Compound, Symmetry, System, Theory, Result
α-CsCl, -, "substitutional Ba impurity at the Cs site, 12.5% Ba-doped", DFT-PBE, unit cell dimension a 4.149 Å; ⟨d⟩ from the doped site to its 8 NNs 3.466 Å; atomic volume change ΔΩ/Ω0 -3.721 %
PbSb2O3S3, Cm, -, DFT-r2SCAN, unit cell dimension a 5.887 Å; b-axis length 9.908 Å; c lattice constant 5.886 Å; volumetric mass density 5.757 g/cc; average nearest-neighbour interatomic distance 2.211 Å; average nearest-neighbor distance around Sb (CN = 3) 2.042 Å